Task: estimate the HSE06 result for a (001) slab of K₂OsBr₆ in #12 (thickness t = 17.8 Å).
Answer: net magnetic moment μ 0.22 Bohr magnetons per atom

Task: estimate the PBEsol+SOC result for a (001) slab of HoAu₂ in #139 (thickness t = 4.5 Å).
Answer: net magnetic moment μ 1.17 Bohr magnetons per atom

Task: estimate the r2SCAN result for the (10-10) surface of NiCu in P63/mmc (6.4 Å film).
Answer: net magnetic moment μ 0.29 Bohr magnetons per atom

Q: What does r2SCAN give for the (110) surface of TiVRuSn in F-43m (4.4 Å film)?
A: The net magnetic moment μ is 0.76 Bohr magnetons per atom.

Task: estimate the r2SCAN result for A15 Fe.
Answer: net magnetic moment μ 2.68 Bohr magnetons per atom
Experimentally, Fe (bcc, Im-3m) has a saturation moment per atom of 2.219 μB.

Q: What does r2SCAN give for a (110) slab of Mn₂AgAl₃ in #123 (thickness t = 7.8 Å)?
A: The net magnetic moment μ is 1.08 Bohr magnetons per atom.

Q: What does r2SCAN give for CaCoNiGe₂ in #119?
A: The net magnetic moment μ is 0.22 Bohr magnetons per atom.

Task: estimate the r2SCAN result for a (112̄0) slab of Ir₂CoZn in #160 (thickness t = 5.4 Å).
Answer: net magnetic moment μ 0.73 Bohr magnetons per atom